Simulation summary

[r²SCAN] Au2BaGaSi [No. 129], neutral vacant gallium site, supercell of 30 atoms: mean outward displacement of first-shell atoms from the defect site = 0.106 Å, largest atomic shift in the host crystal = 0.182 Å
[optPBE-vdW] HfW3N2 [P4mm], neutral N vacancy (next to 4 Hf and 2 W), 24-atom cell: near-Fermi-level density of states (DOS, window half-width ≈ 0.4 eV) = 0.419 states/eV per atom
[HSE] CoAg3Zn4 [P4/mmm], (110) surface, 4.0 Å film: magnetic moment per atom = 0.2 μ_B/atom
[GGA-PBEsol] Ni2O6SbSc [No. 146], nickel-site zinc (site 2 of 2), 1 in every 8 substituted: calculated widest gap in the density of states around E_F = 1.131 eV, calculated highest occupied to lowest unoccupied eigenvalue gap = 1.131 eV
[r²SCAN] Ni4AgS8 [F-43m], (001) surface, 14.4 Å film: near-Fermi-level density of states (DOS, window half-width ≈ 0.2 eV) = 0.409 states/eV per atom
[r²SCAN] Ga3Al3N4P2 [P3m1], neutral Ga-on-P antisite (site 1 of 2), 36-atom cell: mean outward displacement of first-shell atoms from the defect site = 0.029 Å, largest atomic shift in the host crystal = 0.201 Å
[r2SCAN-L] AuInSb [F-43m], (110) surface, 11.8 Å film (remark: doubtful: it includes the strain energy of another functional's geometry): surface energy = 0.3 J/m²
[r²SCAN] AlCaCu2 [No. 194]: unit-cell edge length a = 4.221 Å, unit-cell parameter c = 9.952 Å, ρ = 4.199 g/cm^3, ⟨d_NN⟩ = 2.564 Å, separation of the closest pair of atoms = 2.465 Å